First-principles data

Si(100)-(2×1) surface made up of H–Si–Si–NH₂ dimers with all NH₂ groups on one side of the row, band of the Si-N stretch of NH2 bonded to Hf and Si (one mode per cell) at the reacting site after the step N-H* + Hf(NEtMe)4 → N-Hf(NEtMe)3* + HNEtMe, 1.2 nm² cell / r2SCAN+rVV10 (remark: the product may have lower forms) / harmonic vibrational wavenumber ν̃: 716 cm⁻¹ / ν̃_harm with H replaced by ²H: 703 cm⁻¹
monoclinic ZrO2 in P21/c, Si on Zr's site next to Sr on Zr's site, charge -2, C1 symmetry, local vibrational mode: the 2nd highest of 3, mainly a stretch of O-Si / RPBE at r2SCAN's lattice (remark: its lab check passed, but had no case like this; the structure may be metastable in r2SCAN) / ω_harm: 894 cm⁻¹
amorphous InGaZnO₄ slab bearing 6.9 OH per square nanometer of surface, band of the O-C stretch of CH2 bonded to C and O (mixed with the C-C stretch of CH3 bonded to C; 2 modes per cell) at the reacting site after the step O-H* + Si(OEt)4 → O-Si(OEt)3* + EtOH, 1.2 nm² cell / DFT-PBEsol (remark: such values missed their lab check in r2SCAN+rVV10; one small patch, and a learned potential made the glass; the product may have lower forms) / intensity-weighted average harmonic wavenumber: 1060 cm⁻¹
α-cristobalite SiO₂(101) surface with 4.9 single silanol groups per nm², band of the O-H stretch of hydrogen-bonded OH bonded to Si (the lower in wavenumber of 2 such; one mode per cell) at the reacting site after the step Mg-O-H* + Hf(NMe2)4 → Mg-O-Hf(NMe2)3* + HNMe2 (earlier: MgCp2 binds at O-H and loses Cp as CpH, then H2O replaces the grafted group's Cp with OH, releasing CpH), 1.6 nm² cell / rev-vdW-DF2 (remark: such values missed their lab check in r2SCAN+rVV10; the product may have lower forms) / harmonic vibrational wavenumber ν̃: 2670 cm⁻¹
wurtzite ZnO, pair made of Al on the Zn site and Ag on the Zn site (Al_Zn–Ag_Zn), charge 0, C1 symmetry, local vibrational mode: the highest of 8, mainly a stretch of O-Al / DFT-r2SCAN (remark: its lab check passed, but had no case like this) / ω_harm: 771 cm⁻¹ / ω_harm (¹⁶O→¹⁸O, one O at 1.75 Å from defect Al): 746 cm⁻¹
bare Rh(111), band of the antisymmetric Rh-O stretch of O bonded to C and three Rh (mixed with the skeletal bend at Rh bonded to O and 9 Rh; 2 modes per cell) at the reacting site before the step OMe* → O* + CH3* (earlier: OMe is adsorbed alone), 1.0 nm² cell / rev-vdW-DF2 (remark: such values missed their lab check in r2SCAN+rVV10) / intensity-weighted average harmonic wavenumber: 321 cm⁻¹
clean Mo(110), band of the C-H stretch of CH3 bonded to Al and Mo (the higher in wavenumber of 2 such; one mode per cell) at the reacting site after the step AlHMe2 → AlMe2* + H*, 1.1 nm² cell / r2SCAN+rVV10 (remark: such values missed their lab check in r2SCAN+rVV10; the product may have lower forms) / harmonic vibrational wavenumber ν̃: 3014 cm⁻¹ / anharmonic wavenumber estimated from a Morse potential: 2883 cm⁻¹ / ν̃_harm with H replaced by ²H: 2192 cm⁻¹
wurtzite GaN, pair made of a F interstitial defect and a F interstitial defect (Fᵢ–Fᵢ), charge -2, Cs symmetry, local vibrational mode: the 3rd highest of 3 found about its light atoms, shared by the defect's F and F, in a phonon gap / RPBE at r2SCAN's lattice (remark: its lab check passed, but had no case like this) / harmonic vibrational frequency (72-site supercell, single k-point): 356 cm⁻¹
zinc-blende GaAs in #216, pair made of Cu on the Ga site and B on the Ga site (Cu_Ga–B_Ga), charge -1, Cs symmetry, local vibrational mode: the 3rd highest of 3 / DFT-r2SCAN (remark: a nearby empty level may soften the modes too much) / ω_harm: 473 cm⁻¹ / harmonic vibrational frequency (64-site supercell, single k-point): 463 cm⁻¹ / harmonic LVM frequency for ¹⁰B instead of ¹¹B at the defect B site: 495 cm⁻¹
hydroxylated (0001) surface of α-Al₂O₃ at a bridging OH coverage of 15.3 nm⁻², band of the O-H stretch of OH bonded to two Al (one mode per cell) at the reacting site after the step O-H* + (O)2HfCl2* → (O)3HfCl* + HCl (earlier: HfCl4 binds at O-H and loses Cl as HCl, then the grafted group loses Cl as HCl to another O-H), 1.4 nm² cell / r2SCAN+rVV10 (remark: such values missed their lab check in r2SCAN+rVV10; the product may have lower forms) / harmonic vibrational wavenumber ν̃: 3827 cm⁻¹ / anharmonic wavenumber estimated from a Morse potential: 3641 cm⁻¹ / ν̃_harm with H replaced by ²H: 2785 cm⁻¹
hydroxylated monoclinic HfO₂(1̄11) slab carrying 2.3 bridging and 2.3 terminal OH groups per square nanometer, band of the antisymmetric Hf-O stretch of O bonded to three Hf and W (mixed with the Hf-F stretch of F bonded to Hf and W; one mode per cell) at the reacting site after the step O-H* + WF6 → O-WF5* + HF, 1.3 nm² cell / rev-vdW-DF2 (remark: such values missed their lab check in r2SCAN+rVV10; other bonds also changed, which the equation doesn't show; the product may have lower forms) / harmonic vibrational wavenumber ν̃: 554 cm⁻¹
clean Al(111), band of the skeletal bend at C bonded to three C and Ru (the lower in wavenumber of 2 such; 2 modes per cell) at the reacting site after the step Ru(dmbd)(CO)3 → Ru(dmbd)(CO)2* + CO* (dmbd = 2,3-dimethylbutadiene), 1.1 nm² cell / r2SCAN+rVV10 (remark: such values missed their lab check in r2SCAN+rVV10; the product may have lower forms) / intensity-weighted average harmonic wavenumber: 416 cm⁻¹ / ν̃_harm with H replaced by ²H: 373 cm⁻¹
bare Ir(111), band of the bend of IrH bonded to 9 Ir (2 modes per cell) at the reacting site after the step OH* → O* + H* (earlier: OH is adsorbed alone), 1.0 nm² cell / rev-vdW-DF2 (remark: such values missed their lab check in r2SCAN+rVV10; the product may have lower forms) / intensity-weighted average harmonic wavenumber: 408 cm⁻¹
β-Si₃N₄(0001) covered with NH₂ (6.0 nm⁻²) and NH (6.0 nm⁻²), gain peak (mostly the antisymmetric Si-N stretch of N bonded to Hf and two Si) in the infrared difference spectrum (after less before, reacting groups only, field normal to the surface, 20 cm-1 line width) of the step N-H* + N-HfCl3* → (N)2HfCl2* + HCl (earlier: HfCl4 binds at N-H and loses Cl as HCl), 1.5 nm² cell / r2SCAN+rVV10 (remark: such values missed their lab check in r2SCAN+rVV10; the product may have lower forms) / harmonic vibrational wavenumber ν̃: 1103 cm⁻¹
zinc-blende ZnSe in F-43m, N on Se's site, charge -1, Td symmetry, local vibrational mode: the only one, 3-fold degenerate / PBEsol at r2SCAN's lattice / harmonic vibrational frequency (64-site supercell, single k-point): 525 cm⁻¹
clean Ru(0001), gain peak (mostly the umbrella of CH3 bonded to Si; the higher in wavenumber of 2 such) in the infrared difference spectrum (after less before, reacting groups only, field normal to the surface, 20 cm-1 line width) of the step SiMe3* → SiMe2* + Me* (earlier: SiMe3(NMe2) dissociates at its bond to NMe2), 1.0 nm² cell / r2SCAN+rVV10 (remark: such values missed their lab check in r2SCAN+rVV10; the product may have lower forms) / harmonic vibrational wavenumber ν̃: 1262 cm⁻¹
hydroxylated hexagonal La2O3(0001), with 10.0 OH per nm², band of the O-H stretch of OH bonded to three La (2 modes per cell) at the reacting site before the step O-H* + SiMe3(NMe2) → O-SiMe3* + HNMe2, 1.2 nm² cell / r2SCAN+rVV10 (remark: such values missed their lab check in r2SCAN+rVV10; one of several forms of this termination) / intensity-weighted average harmonic wavenumber: 3807 cm⁻¹ / anharmonic wavenumber estimated from a Morse potential: 3620 cm⁻¹ / ν̃_harm with H replaced by ²H: 2772 cm⁻¹